First-principles data

Crystal  Symmetry  Functional  Result
Bi$_2$Mg$_2$Ca  No. 164  PBE+D3(BJ)  lowest q = 0 optical phonon frequency ν$_{opt}$ (minus sign if imaginary) 61.29 cm⁻¹
BiRbK$_2$Cl$_6$  No. 225  PET-MAD-S 1.6 (machine-learned potential)  V/N 37.8 A^3/atom